Computed values

| Compound | Space group | Method | Result |
|---|---|---|---|
| Sc5Ni9Si7 | P-6 | r2SCAN | NN Ni–Si separation 2.22 Å; NN Sc–Si separation 2.65 Å |
| BaYAgS<sub>3</sub> | C2/m, monoclinic | r²SCAN+rVV10 shifted to the HSE06 gap | long-wavelength refractive index 2.42; ε<sub>∞</sub> 5.85; 589 nm refractive index 2.59; optical birefringence (λ → ∞) 0.023; birefringence at a wavelength of 589 nm 0.085; direct optical absorption onset E<sub>onset</sub> at 1 μm⁻¹ 2.63 eV |
| KCaPS<sub>4</sub> | P2<sub>1</sub>/m, monoclinic | r²SCAN+rVV10 | Bader partial charge averaged over K sites 0.85 e; Bader partial charge averaged over Ca sites 1.55 e; Bader partial charge averaged over P sites 1.63 e; Bader partial charge averaged over S sites -1.01 e |
| Y<sub>2</sub>Zn<sub>3</sub>Ge | Pmm2, orthorhombic | r2SCAN | Bader partial charge averaged over Y sites 1.68 e; Bader partial charge averaged over Zn sites -0.68 e; Bader partial charge averaged over Ge sites -1.32 e |
| YTeF | P4/nmm, tetragonal | r2SCAN | Y 4d orbital occupancy per atom 1.6; Y 4d-band center vs. VBM (occupied states) -3.49 eV; Te 5s orbital occupancy per atom 1.7; Te 5s-band center vs. VBM (occupied states) -10.17 eV; Te 5p orbital occupancy per atom 4.6; Te 5p-band center vs. VBM (occupied states) -1.63 eV |
| Th<sub>7</sub>Co<sub>3</sub> | P6<sub>3</sub>mc, hexagonal | r2SCAN | spectral width of the indefinite-permittivity range 0.00 eV; average imaginary part of the interband relative permittivity (800–2500 nm) 86 |
| CuMg<sub>30</sub>AlO<sub>32</sub> | P4/mmm, tetragonal | HSE06 | calculated band gap including spin-orbit coupling 3.41 eV |
| MgAuZn | P63/mmc | r2SCAN | bare plasma frequency ω<sub>pl</sub> 7.73 eV; rms electron group velocity at E<sub>F</sub> 12.1 ×10⁵ m/s; product of resistivity and mean free path 10.3 ×10⁻¹⁶ Ω m²; minimum plasma energy ħω_p 6.98 eV; ω<sub>p</sub>,max 8.08 eV; resistivity scaling figure of merit ρλ for the best axis 9.51 ×10⁻¹⁶ Ω m² |
| Sr<sub>2</sub>RhPd<sub>3</sub>Ge<sub>4</sub> | P-4m2, tetragonal | r2SCAN | ρλ product along the least favorable axis 42.5 ×10⁻¹⁶ Ω m² |
| BiMgO<sub>2</sub>F | P2<sub>1</sub>/m, monoclinic | r2SCAN | calculated VBM–CBM gap 4.19 eV |
| La<sub>2</sub>TiIr<sub>4</sub>Ge<sub>3</sub> | P-4m2, tetragonal | r2SCAN | La 5d orbital occupancy per atom 2.2; normalized first moment of the occupied La 5d projected density of states about E<sub>F</sub> -2.80 eV; La 4f orbital occupancy per atom 0.2; normalized first moment of the occupied La 4f projected density of states about E<sub>F</sub> -2.11 eV; Ti 3d orbital occupancy per atom 2.8; normalized first moment of the occupied Ti 3d projected density of states about E<sub>F</sub> -2.32 eV |
| Ba5Al2Ge7 | C2/m | r2SCAN | Bader volume averaged over Ba sites 29.4 Å3; Bader volume averaged over Al sites 14.9 Å3; Bader volume averaged over Ge sites 33.1 Å3 |
| MgSn<sub>5</sub> | C2/m, monoclinic | r2SCAN | NN Mg–Sn separation 3.18 Å; shortest Sn–Sn distance 3.24 Å |
| MgNiIr<sub>4</sub>Ga<sub>2</sub> | P4/mmm, tetragonal | r2SCAN | abs(m<sub>spin</sub>) on Ni (SOC) 1.14 μB; abs(m<sub>spin</sub>) on Ir (SOC) 0.24 μB; net μ<sub>spin</sub> (SOC) 2.05 μB per formula unit |
| Sc<sub>4</sub>PdAu<sub>2</sub>Ga | R-3m, rhombohedral | r2SCAN | atomic volume 18.9 Å³ per atom |
| Pt<sub>6</sub>Al<sub>2</sub>B | Fm-3m, cubic | r2SCAN | bare plasma frequency ω<sub>pl</sub> 3.52 eV; rms electron group velocity at E<sub>F</sub> 3.71 ×10⁵ m/s; product of resistivity and mean free path 18.2 ×10⁻¹⁶ Ω m² |